Computed values

r²SCAN+rVV10 gives the reaction In-O + H2S → In-SH + H-O of one molecule with one In-O bond in amorphous In2O3 (at one 2.1 Å bond picked as typical, with the attacked In bonded to 5 O, and the leaving O to 4 In at angles of 99°, 106° and 126° to the bond, before the molecule comes) (remark: a learned potential made the glass) a q_Bader(attacked In) of 1.86 e and a leaving O Bader charge of -1.26 e.